Ba2WInO6 (space group Fm-3m); optPBE-vdW; heat of formation -2.6 eV/atom
Ti-Co-Al compound Ti2Co3Al (space group No. 123); TM (remark: doubtful: it includes the strain energy of another functional's geometry); heat of formation -0.5 eV/atom
vanadium digermanide (space group No. 180); PBEsol; heat of formation -0.3 eV/atom
BaLaNO (space group R3m); HSE06; heat of formation -2.0 eV/atom
Ag-Au-Al compound Ag2AuAl (space group No. 123); AM05; heat of formation -0.1 eV/atom
VGaF3 (space group Pm-3m); MS1 (remark: doubtful: it includes the strain energy of another functional's geometry); heat of formation -2.2 eV/atom
PdSi2 (space group C2/m); RPA@r²SCAN; heat of formation -0.1 eV/atom
SrPbO2 (strontium lead oxide) (space group No. 164); LDA (remark: doubtful: it includes the strain energy of another functional's geometry); heat of formation -2.1 eV/atom
Cu-In-Sn compound CuInSn (space group No. 216); PBEsol; heat of formation 0.0 eV/atom
LiC2S2 (space group C2/m); BLYP+D3; heat of formation -0.3 eV/atom
Ag2Sb2MnTe6 (space group No. 12); PBEsol; heat of formation -0.1 eV/atom
Ir-Cu-Zn compound Ir3CuZn4 (space group No. 63); PBEsol (remark: doubtful: it relaxed to a cell whose proportions differ from the given one's by over 8%); heat of formation -0.2 eV/atom
Sr2Sb3AsP2 (space group P1); HSE06; heat of formation -0.5 eV/atom
CaNiSn (space group P4/nmm); LDA; heat of formation -0.5 eV/atom
Pd5GeP (space group No. 123); PET-OMAD-S (machine-learned potential); heat of formation -0.5 eV/atom
VNb2CN2 (space group No. 164); MACE-MPA-0 (machine-learned potential); heat of formation -0.8 eV/atom
Ti2Rh (space group I4/mmm); optB86b-vdW (remark: doubtful: it includes the strain energy of another functional's geometry); heat of formation -0.6 eV/atom
RbNaBa2P2 (rubidium sodium barium phosphide) (space group No. 115); HSE06; heat of formation -0.8 eV/atom
V2CO (space group No. 194); HSE06; heat of formation -1.3 eV/atom
Ag2TcF6 (silver technetium fluoride) (space group No. 164); r²SCAN-L (remark: doubtful: it includes the strain energy of another functional's geometry); heat of formation -1.6 eV/atom
YCu2Al3 (space group P6/mmm); r2SCAN; heat of formation -0.5 eV/atom
Zn5HgSiO8 (space group No. 71); SevenNet-0 (machine-learned potential); heat of formation -1.4 eV/atom
Np2Rh2Sn (space group P4/mbm); r2SCAN; heat of formation -0.7 eV/atom
Fe4Co3PtB4 (iron cobalt platinum boride) (space group No. 38); MS1 (remark: doubtful: it includes the strain energy of another functional's geometry); heat of formation -0.2 eV/atom
Sc3CuO (scandium copper oxide) (space group No. 127); HSE06 (remark: doubtful: it includes the strain energy of another functional's geometry); heat of formation -1.3 eV/atom
Zr3TiSe8 (zirconium titanium selenide) (space group No. 71); r2SCAN; heat of formation -1.4 eV/atom
TaRe3S5Te3 (space group No. 6); MACE-MPA-0 (machine-learned potential) (remark: doubtful: it includes the strain energy of another functional's geometry); heat of formation -0.4 eV/atom
Li2US3 (lithium uranium sulfide) (space group No. 12); PBEsol; heat of formation -1.4 eV/atom
C6H6BrNO (space group P21); LDA (remark: doubtful: it includes the strain energy of another functional's geometry); heat of formation -0.2 eV/atom
Pb2Bi2S5 (space group P3m1), P3m1 order with 36% unlike pairs; PET-OMAD-S (machine-learned potential) (remark: doubtful: it includes the strain energy of another functional's geometry); heat of formation -0.4 eV/atom
Ni3AuN (nickel gold nitride) (space group No. 221); r2SCAN (remark: doubtful: it includes the strain energy of another functional's geometry); heat of formation 0.0 eV/atom
Cr2TaMoC4 (space group P2/m); PBEsol; heat of formation -0.1 eV/atom